Computed values

Na2BaSi4 (#46), Ca at the Na position (13-fold site), 1 in 8 by DFT-PBE (remark: doubtful) -> total spin moment per cell 0.098 Bohr magnetons, largest local magnetic moment (spin contribution) 0.004 Bohr magnetons
yttrium dialuminide (#227) by DFT-PBE (remark: doubtful) -> electronic DOS in a window of about ±0.4 eV centered on the Fermi energy 0.505 states/eV per atom
M-yttrium niobate, (110) face, 9.5 Å film by DFT-PBEsol -> average nearest-neighbor distance 1.943 Å, distance between the top and bottom atomic planes of the slab 8.534 Å, shortest interatomic distance 1.833 Å
lithium scandate (#92), (001) face, 9.9 Å film by DFT (LDA) (remark: doubtful: it includes the strain energy of another functional's geometry) -> surface energy per unit area 1.39 J/m2
Y3HoN4 (Pm-3m) by PET-OMat-S (machine-learned potential) -> average volume per atom 14.7 Å^3/atom
TiTaSi4 (C2/m) by DFT-r2SCAN -> average volume per atom 14.5 Å^3/atom
rutile tin dioxide, (100) face, 7.2 Å film by DFT-PBEsol -> calculated bandgap energy 1.61 eV [observed: bulk SnO2 (tetragonal, P42/mnm): band gap 3.6 eV]
CaAl2PbSi (P3m1), (11-20) surface, 4.3 Å film by DFT-PBE -> IP 4.25 eV